Simulation summary

Au/ML-WS2 (single adatom) at 1.5% biaxial tension was studied in r2SCAN+rVV10, where its nearest S neighbor distance at the minimum-energy binding site equals 2.32 Å, its adsorption height at the most stable site, measured from the clean surface's topmost atom equals 2.28 Å, its Bader charge at the lowest-energy site equals -0.08 e and its absolute Hirshfeld spin moment of the adatom at its most stable site equals 0.68 μ_B.